Simulation summary

SrGaTlS4 (space group P4/nbm) by hybrid DFT (HSE06) -> me* 0.36 m_e
Sr3PbSe4 (space group P4/mmm) by DFT (r2SCAN) -> volume 30.5 A^3/atom
BGe2P (space group I-42d) by MACE-MPA-0 (machine-learned potential) -> θD from elastic constants 406.5 K
Rb2K3AgO2Te (space group Pmm2), +1% equibiaxial strain in (100) by DFT (r2SCAN) -> lattice parameter a 5.343 Å, b-axis length 5.579 Å, cell length c 9.684 Å, mass density 3.197 g/cc, avg. NN distance rNN 2.606 Å, minimum first-shell distance around K 2.689 Å
calcium oxide (CaO), (110) plane strained biaxially by +2%, remaining dimensions unchanged by BLYP+D3 -> lowest optical phonon frequency at Γ (imaginary shown as negative) 238.0 cm⁻¹
Sc3Ru2Pt (space group P4/mmm) by DFT-LDA -> DOS near EF (about ±0.2 eV) 0.379 states/eV per atom
Sb8Te5S7 (space group Pm) by r2SCAN+D3(BJ) -> average distance from S to the nearest atom 2.525 Å, average distance from Te to the nearest atom 2.852 Å
Au2Te2S (space group C2/m) by DFT-LDA (remark: doubtful: it relaxed to a cell whose proportions differ from the given one's by over 8%) -> volume 23.9 A^3/atom
BVO4 (space group I-4) by LDA+U (remark: without LO-TO splitting) -> highest optical phonon frequency at Γ 1057 cm⁻¹
GaAl3N3P (space group Amm2), pressurized to 10 GPa by DFT (r2SCAN) -> volume 12.0 A^3/atom
MgCuInS3 (space group Cm) by hybrid DFT (HSE06) -> theoretical band gap 1.69 eV
TaW7 (space group P4/mmm) by GFN1-xTB (tight binding) -> modulus of rigidity (Hill average) 156.1 GPa, Young's modulus E in the Hill approximation 403.1 GPa, elastic stiffness constant C11 562.8 GPa, elastic stiffness constant C12 151.4 GPa, elastic stiffness constant C13 251.8 GPa, elastic stiffness constant C33 462.2 GPa